Computed values

Task: estimate the PET-OMat-S (machine-learned potential) result for WPd12Sn3 (P4/mmm).
Answer: formation energy from the elements -0.39 eV per atom

Task: estimate the HSE06+D3(BJ) result for substitutional Si on the Ga site (SiGa) in In5GaSe3S3 (P3m1) (1 in 4) (remark: doubtful: it includes the strain energy of another functional's geometry).
Answer: energy of substitution 2.11 eV

Q: What does sX-LDA give for a Cs4RhO4(100) slab (I4/m) (17.2 Å film) (remark: not the ground state)?
A: The maximum spin magnetic moment on a single atom is 1.824 μB.

Task: estimate the DFT (r2SCAN) result for a Ti2NbSn(001) slab (Cmcm) (4.7 Å film) (remark: doubtful: the cells may differ in a second way, such as a distortion that only some of them made, so their differences needn't come from the stated change).
Answer: γ_surf 1.73 J/m^2

Task: estimate the DFT (LDA) result for a (100) surface slab of TiVAl2 (about 8 Å thick ({110} on the underlying tetragonal axes), with Tl for the outermost Al) (remark: doubtful).
Answer: maximum spin magnetic moment on a single atom 0.001 μB

Q: What does hybrid DFT (HSE06) give for a sheet of Sn2NiF6 (P-3) (2 layers)?
A: The ionization potential (IP) is 7.57 eV.

Q: What does MS-PBEl give for a neutral Y-on-Zn antisite (YZn) in Y2AuZn (P4/mmm) (32-atom cell, from the pure elements) (remark: doubtful: it includes the strain energy of another functional's geometry)?
A: The defect formation energy is 2.42 eV.

Task: estimate the PET-OMAD-S+D3(BJ) (machine-learned potential) result for a neutral Ga-on-As antisite (GaAs) (site 2 of 3) in Ga8PAs7 (Fmm2) (32-atom cell, from the pure elements).
Answer: defect formation energy 2.00 eV

Task: estimate the SOGGA result for a Pd3Ag(0001) slab (P63/mmc) (4.6 Å film).
Answer: γ_surf 1.55 J/m^2

Q: What does MACE-MPA-0 (machine-learned potential) give for VZrCN (R-3m) (remark: without LO-TO splitting)?
A: The highest phonon wavenumber at q = 0 (without LO–TO splitting) is 589 cm^-1.

Task: estimate the DFT-PBEsol result for a TiAl(0001) slab (R-3m) (9.1 Å film).
Answer: average DOS within approximately ±0.2 eV of the Fermi level 0.499 states/eV per atom

Task: estimate the hybrid DFT (HSE06) result for B substituting for Ga (next to 3 P and 1 Sb) in Ga2Al2P3Sb (Pm) (1 in 8) (remark: doubtful: it includes the strain energy of another functional's geometry).
Answer: energy of substitution 1.43 eV